formula  system  functional  remark  result
cyclo[CH2CH2CH2CH2CH2CH2CHCH] on the Si termination of IrSi(011) (axis setting b < a < c)  -  rev-vdW-DF2  this method missed its lab check  Ead (negative = bound) -1.42 eV; formation energy (reference species: CH4(g), H2(g)) 5.44 eV
HfF4 on the bare ruthenium (0001) surface  coverage 0.99 per nm², intact  r2SCAN+rVV10  this method missed its lab check  energy of adsorption, negative when adsorption is favorable -1.47 eV
HF adspecies on the Si termination of CoSi2(111)  -  optB88-vdW//rev-vdW-DF2  the same calculation in rev-vdW-DF2 missed its lab check  Ead (negative = bound) -0.25 eV
adsorbed TaCl5 on 4H-SiC(0001):OH with every surface Si site bearing one OH  coverage 1.02 per nm², intact  HSE06-D3//r2SCAN+rVV10  not checked against measurements; an idealized termination  energy of adsorption, negative when adsorption is favorable -0.58 eV